Computed values

| Crystal | Space group | Case | Theory | Result |
|---|---|---|---|---|
| CuAl3P2Se2 | P-4m2 | +2% biaxial strain in the (001) plane, other dimensions held | r2SCAN | lowest zone-center optical phonon frequency (negative if imaginary) 66.73 cm⁻¹ |
| ordered Mg0.5Cd0.5Se | P-4m2, No. 115 | - | PET-OMAD-S (machine-learned potential) | volume per atom 27 Å^3/atom |